First-principles data

Cu (Fm3̄m, #225), Cl in an interstitial position, p(Cl₂) = 1 bar, compound formation neglected / r2SCAN (remark: not checked against measurements; the small cell strains the interstitial, raising its energy) / log₁₀ ceq (dissolved Cl atoms per host atom, T = 100 °C) -59.9 / log₁₀ ceq (dissolved Cl atoms per host atom, T = 400 °C) -35.2 / log₁₀ ceq (dissolved Cl atoms per host atom, T = 800 °C) -23.8